Calculated properties

At the TASK level, an S vacancy with added H near the interface of amorphous HfO₂ on monolayer MoS₂ (1.5 Å from interface 1 in monolayer MoS₂) (remark: one site in one model; the passivant doesn't stay bonded at the defect; its depth differs with its charge; a broken-symmetry spin state; the same calculation in HSE06 missed its lab check) shows a (+1/0) charge transition level above the VBM of monolayer MoS₂ of 1.29 eV. According to HISS, an O vacancy near the a-SiO₂/monolayer-MoS₂ interface (d = 5.1 Å from interface 1 into a-SiO₂, local coordination 2 × Si) (remark: one site in one model; one charge is only metastable; the same calculation in HSE06 missed its lab check) has a (+1/0) charge transition level above the VBM of monolayer MoS₂ of -0.39 eV.